Simulation summary

[WC] Al2MnCu(1 1 0) slab in P4/mmm, 7.9 Å film (remark: doubtful: it includes the strain energy of another functional's geometry): surface energy = 1.71 J/m²
[PBE] Co3NiFe4 in Im-3m, Mn incorporated on the Ni sublattice (Mn_{Ni}), 1 in 4: density of states within about 0.4 eV of the Fermi level = 0.865 states/eV per atom, spin polarisation near the Fermi level = -50.82 %, net spin moment of the cell = 69.58 μB, largest spin moment on one atom = 2.801 μB
[EAM (force field)] L12 PdAu3 in Pm-3m, (111) surface, 4.7 Å film: surface energy = 1.03 J/m²
[optB88-vdW] TaWMoS6, neutral vacant S site (Va_{S}) (next to 1 Mo and 2 Ta) in a sheet, 27-atom cell, from the pure elements: defect formation energy = 3.41 eV
[PBEsol] α-PbO2-type GeO2(0 0 1) slab in Pbcn, 9.6 Å film (remark: doubtful): surface energy = 1.40 J/m²
[EAM (force field)] alpha-AuTi3 in Pm-3m, (111) surface, 9.3 Å film: surface energy = 1.12 J/m²
[PBE] IrCo2Ni3Al6 in Fmmm, Rh incorporated on the Ni sublattice (Rh_{Ni}) (8-fold site), 1 in 6 (remark: doubtful): net spin moment of the cell = 0.090 μB, largest spin moment on one atom = 0.093 μB
[PBE] NbC(10-10) slab in P63/mmc, 8.0 Å film: density of states within about 0.2 eV of the Fermi level = 0.469 states/eV per atom
[MACE-MPA-0 (machine-learned potential)] ThFe4Al8 in C2/m, neutral vacant Al site (Va_{Al}) (10-fold site), 26-atom cell, from the pure elements: defect formation energy = 2.12 eV
[PBEsol] SrPtIn2 in Cmcm, (001) surface, 16.0 Å film (remark: doubtful): density of states within about 0.2 eV of the Fermi level = 0.542 states/eV per atom
[PBEsol] B3N2P in P3m1, neutral B vacancy (next to 4 N), 24-atom cell (remark: doubtful): density of states within about 0.4 eV of the Fermi level = 0.111 states/eV per atom
[TPSS] NiSnSb2 in R3m, Fe incorporated on the Ni sublattice (Fe_{Ni}), 1 in 7: density of states within about 0.4 eV of the Fermi level = 0.569 states/eV per atom